At the HSE06 ΔSCF on r2SCAN+rVV10 geometries level, a surface Si atom (bonded to 3 N, and to F of the adsorbate; 0.2 Å below the adsorbate-free surface's top heavy atom; one of 2 alike) beside reacted CHF3 (split into CHF (on N) and 2 × F (on Si)) on β-Si₃N₄ (0001) surface without adsorbates (surface concentration Γ = 0.67 nm⁻²) (remark: its lab check passed, but had no case like this; the surface is metastable, as it has a lower form; other products may be lower) shows a binding energy Eb of the silicon 2p3/2 level with respect to the vacuum level of the surface without adsorbates (calibrated to one measured line) of 106.82 eV and a silicon 2p3/2 core-electron binding energy shift (ΔCEBE) from the same level in the substrate of 0.01 eV.